Computed values

- Li₅Hf₃Se₈ [P4₃32]: r²SCAN+rVV10 total magnetic moment per atom 0.0 μB/atom
- ZnVO₃ [C2/c]: r²SCAN+U (remark: the magnetic order is undecided) total magnetic moment per atom 0.2 μB/atom
- Au₂I₃Br [P1̄]: r²SCAN+rVV10 total magnetic moment per atom 0.0 μB/atom
- rock-salt YP [Fm-3m]: r²SCAN+rVV10 total magnetic moment per atom 0.0 μB/atom
- MgNi₄O₅(O₂)₂ [P2/c]: r²SCAN+U total magnetic moment per atom 0.6 μB/atom
- Mn₂CoPb [Imm2]: r2SCAN total magnetic moment per atom 0.0 μB/atom
- SrS₃ [Aea2]: r2SCAN total magnetic moment per atom 0.0 μB/atom
- YNi₄Cu₈ [I4/mmm]: r2SCAN total magnetic moment per atom 0.0 μB/atom